Simulation summary

C2 N1 Ru1 Ti2 (space group P-3m1, #164)
functional: DFT-PBEsol
E_f: -0.69 eV/atom

AlB2-type ScB2 (space group P6/mmm)
functional: DFT-r2SCAN
E_f: -0.92 eV/atom
expt.: formation enthalpy = -307 kJ/mol (AlB2 type, solution calorimetry)

rock-salt HgS (space group Fm-3m, #225)
functional: PET-OMAD-S (machine-learned potential)
E_f: -0.08 eV/atom
expt.: HgS (α (cinnabar), P3121): formation enthalpy = -58.2 kJ/mol (298 K)

YAlN2 (space group P4/nmm)
functional: MACE-MPA-0 (machine-learned potential)
E_f: -1.26 eV/atom

HfV2N3 (space group P-3m1)
functional: SevenNet-0 (machine-learned potential)
E_f: -1.26 eV/atom

T2-MgAl2C2 (space group P-3m1, #164)
functional: DFT-PBEsol
E_f: -0.09 eV/atom

C1 Mo1 Si1 W1 (space group P3m1, #156)
functional: PBE+SOC
E_f: -0.05 eV/atom

ScIn2AlN4 (space group Cmmm)
functional: DFT (LDA)
E_f: -0.85 eV/atom

Pb3 S4 Sc1 (space group Pm-3m, #221)
functional: DFT (LDA)
E_f: -0.81 eV/atom

Cu3Au-type ZnPt3
functional: DFT-PBEsol
E_f: -0.32 eV/atom

C1 P1 Zr2 (space group P-3m1, #164)
functional: DFT-r2SCAN
E_f: -1.10 eV/atom

C2 Ta1 Ti1 (space group P4/mmm, #123)
functional: DFT (LDA)
E_f: -0.90 eV/atom

Be1 Se1 Te1 Zn1 (space group P3m1, #156)
functional: PET-OMat-S+D3(BJ) (machine-learned potential)
E_f: -0.50 eV/atom

CdIn2 (space group Fm-3m)
functional: DFT-PBEsol
E_f: 0.06 eV/atom

WRuSi (space group F-43m)
functional: DFT-PBEsol
E_f: -0.17 eV/atom

TiTaW2 (space group P4mm)
functional: DFT-PBE
E_f: 0.00 eV/atom

Ni2 Si2 Zr1 (space group I4/mmm, #139)
functional: DFT-PBEsol
E_f: -0.90 eV/atom

Cu3 Ga1 In2 O6 (space group C2/m, #12)
functional: DFT (LDA)
remark: doubtful: it includes the strain energy of another functional's geometry
E_f: -1.43 eV/atom

Ni3 O2 Pb2 (space group R-3m, #166)
functional: DFT (LDA)
remark: doubtful: it includes the strain energy of another functional's geometry
E_f: -0.52 eV/atom

TaWN2 (space group P-6m2)
functional: DFT-PBEsol
E_f: -0.78 eV/atom

Ag1 Pd2 Sn1 (space group P-6m2, #187)
functional: DFT-r2SCAN
E_f: -0.18 eV/atom

Ga2SeS (space group R3m)
functional: rev-vdW-DF2
E_f: -0.64 eV/atom

ordered Ta0.5Nb0.5P (space group P4/mmm, #123)
functional: r2SCAN+SOC
E_f: -0.59 eV/atom

C2 Hf1 Si1 (space group P-4m2, #115)
functional: DFT-PBE
E_f: 0.02 eV/atom

Bi1 Li6 Sb1 (space group Pmmn, #59), superlattice, 2/2 stacking
functional: DFT-r2SCAN
E_f: -0.70 eV/atom

B1 P1 S4 (space group I-4, #82)
functional: DFT-PBE
E_f: -0.27 eV/atom

B4 N1 P3 (space group Cm, #8)
functional: PET-OMAD-S (machine-learned potential)
E_f: -0.32 eV/atom

Sr3CaS4 (space group Pm-3m)
functional: DFT-PBEsol
E_f: -2.19 eV/atom

K1 P1 Sn1 (space group P6_3mc, #186)
functional: DFT (LDA)
E_f: -0.41 eV/atom

Li5 Zn2 (space group R-3m, #166)
functional: PET-OMat-S (machine-learned potential)
E_f: -0.13 eV/atom

Al2 Si2 Sr1 (space group P-3m1, #164)
functional: PET-OMAD-S (machine-learned potential)
E_f: -0.30 eV/atom

Al1 As1 B1 N1 (space group R3m, #160)
functional: PET-OMAD-S+D3(BJ) (machine-learned potential)
E_f: -0.64 eV/atom